[r2SCAN] Ba₃In₂O₅F₂ [#139]: density = 6.29 g/cm³, energy above competing phases = 10 meV/atom, cohesive energy = 5.03 eV/atom
[Ziman's formula (on r²SCAN's electron-phonon coupling, with PBEsol's spin-orbit correction)] Hf₂W₃Re₂ [#139], spin-orbit: if heavy: rise of the phonon-limited resistivity with temperature at 300 K in r2SCAN, with any correction for spin-orbit coupling = 0.361 % per K
[linear response in r²SCAN] Sr₂CaSn₅ [#63]: electron-phonon coupling λ in r2SCAN = 0.48
[HSE06+D3] suredaite (PbSnS₃): volume = 22.2 Å³ per atom
[G0W0 from r²SCAN] Cs₃BiO₃ [#198]: computed least direct gap by G0W0, before the exciton = 5.17 eV
[r2SCAN] Hf6O [R-3]: volume = 19.4 Å³ per atom
[linear response in r²SCAN] Y₂AlS [#63]: electron-phonon coupling λ = 0.46
[strained cells' levels (r²SCAN, without spin-orbit coupling)] HgCd₂Se₂S [#36]: electrons' deformation potential = 4.4 eV
[r2SCAN] V₅GaC₂ [#71]: density = 6.39 g/cm³, energy above competing phases = 48 meV/atom, cohesive energy = 5.66 eV/atom, states at Fermi level = 0.39 per eV per atom
[G0W0 with spin-orbit coupling] gamma-Sn₃N₄: computed band gap = 1.58 eV; vs experimental value: band gap = 1.6 eV (γ, spinel, direct, approximate)
[r²SCAN+rVV10, with independent particles] CdSnSb₂ [#122]: film's extinction coefficient k at 193 nm = 2.07, film's refractive index n at 193 nm = 0.84
[r2SCAN] Na₃CdIn [#11]: formation energy = -0.15 eV per atom
[r2SCAN] Ca₆Al₇O₁₆F [#122], (110) slab: surface energy = 1.42 J/m²
[anisotropic Eliashberg theory in r²SCAN] PrAgAl₂ [#166]: superconducting temperature by anisotropic Eliashberg theory in r2SCAN, with any correction for spin-orbit coupling = 2.0 K
[r²SCAN+U] FeB₂O₄ [#2]: density = 4.14 g/cm³, energy above competing phases = 17 meV/atom
[G0W0 from r²SCAN] K₃Hg₄F₁₂ [#204]: narrowing of the bands at the Fermi level by G0W0 from r2SCAN = -7 %, occupied bandwidth by G0W0 from r2SCAN = 6.60 eV, quasiparticle weight Z at the Fermi level by G0W0 from r2SCAN = 0.509